Q: What does PBE+D3(BJ) give for InTe (P63/mmc) (-3.6% biaxial strain in the (0001) plane)?
A: The lattice constant a is 4.157 Å, the lattice constant c is 17.89 Å, the density is 6.013 g/cm³, the mean distance to the nearest neighbour is 2.800 Å, the shortest distance from Te to its first shell of neighbours is 2.826 Å and the longest distance from Te to its first shell of neighbours is 2.826 Å.
Experiment gives unstrained InTe (tetragonal, I4/mcm) a density of 6.29 g/cm³.

Task: estimate the HSE06@PBE result for AlB7N8 (Pmm2) (at 1 GPa).
Answer: theoretical band gap 3.54 eV